formula, symmetry, system, theory, result
Hg2Al, P21/m, keeping the Ag2Al lattice, r2SCAN, average DOS within approximately ±0.2 eV of the Fermi level 0.313 states/eV per atom
MnCo2Al, Fm-3m, +1.6% (001) biaxial strain, HSE12s, average DOS within approximately ±0.2 eV of the Fermi level 0.254 states/eV per atom; spin polarization near the Fermi level -6.19 %; max. atomic spin moment ms 4.292 μB
TiSi2-type TiGe2, -, "+1% biaxial strain parallel to (001), zero out-of-plane strain", HSE03, average DOS within approximately ±0.2 eV of the Fermi level 0.296 states/eV per atom; elastic strain energy 2.209 meV per atom; direction-averaged in-plane stress σip (positive for tension) 2.271 GPa
Sc2InN, P63/mmc, keeping the Y2InN lattice, r2SCAN, average DOS within approximately ±0.2 eV of the Fermi level 0.646 states/eV per atom